Within rev-vdW-DF2, the reaction Co(CO)3(NO)(g) + 2 SiH3CH3(g) → CoSi2(s) + 3 CO(g) + 2 H2(g) + NO(g) + 2 CH4(g) (remark: this method missed its lab check, putting depositions too far uphill) is found to have a reaction energy from total electronic energies of 1.58 eV, a Gibbs free energy change at 200 °C for gaseous reactants and products each at 1 bar of -1.44 eV, a Gibbs free energy change at 300 °C for gaseous reactants and products each at 1 bar of -2.03 eV and a Gibbs free energy change at 400 °C for gaseous reactants and products each at 1 bar of -2.62 eV.